Computed values

Q: What does DFT-r2SCAN give for MnRh3Ga4 [P4/mmm]?
A: The interband ε2 at 3 eV is 13 and the interband ε2 at 5 eV is 6.3.

Q: What does DFT-r2SCAN give for TiNi4Rh [F-43m]?
A: The interband ε2 at 0.5 eV is 103, the interband ε2 at 0.75 eV is 104, the interband ε2 at 1 eV is 62, the interband ε2 at 1.25 eV is 44, the interband ε2 at 1.5 eV is 41 and the interband ε2 at 2 eV is 33.